Simulation summary

Compound, Space group, Functional, Interband ε2 (3 eV), Interband ε2 (5 eV)
Zr5Sn3S, "P6_3/mcm, No. 193", r²SCAN, 14, 11